First-principles data

Compound; Case; Theory; Remark; Result
GaN(10-10) surface with one OH on every surface Ga atom and one H on every surface N atom; etch step *Ga + *NH + HCl(g) + H2O(g) → *Ga-Cl + *NH-H + H2O(g) (HCl splitting its H-Cl bond over Ga and NH, with H2O as the proton's relay), 0.99 nm² slab model; r2SCAN+rVV10; not checked against measurements; "total binding energy of the two coadsorbed reactants relative to the free molecules and surface (negative if bound) -1.13 eV; overall reaction energy (isolated reactants to isolated products) 0.83 eV; ΔE (separated reactants → adsorbed products) 0.26 eV; desorption energy of the gas-phase product 0.57 eV"
amorphous SiO2 with 4.1 OH per nm²; etch step (*O)2SiF2 + HF(g) + H2O(g) → (*O)SiF3 + *OH + H2O(g) (HF breaking the Si-O back bond, with H2O as the proton's relay), at a site where one Si atom starts bonded to F at 1.58, F at 1.58, O at 1.59, O at 1.61 Å, 1.45 nm² cell; ωB97M-V//r2SCAN+rVV10; "not checked against measurements; one patch of a glass that a learned potential made; one site of one small amorphous model; the reference surface relaxed to a lower form; the surface is metastable, as it has a lower form"; "total binding energy of the two co-adsorbed molecules before reaction (negative if bound) -1.16 eV; overall reaction energy, separated reactants to separated products -0.33 eV; minimum ΔE_rxn over the sites sampled (separated reactants → separated products) -0.48 eV; ΔE_rxn (separated reactants → adsorbed products, before desorption) -1.02 eV"